{"compound": "Cl at the Σ3 (112)[1-10] symmetric tilt grain boundary (coherent twin) in bcc Mo", "system": "substituting for Mo, 1.37 solute atoms per nm²", "method": "r2SCAN + Landauer transport", "remark": "this method missed its lab check on pure metals' clean boundaries; may not be converged", "specific resistance added to the clean boundary's [fΩ m²]": 0.151, "specific resistance [fΩ m²]": 0.804, "mean electron reflection probability [%]": 49.1, "Landauer conductance per area [×10¹⁵ S/m²]": 0.6105}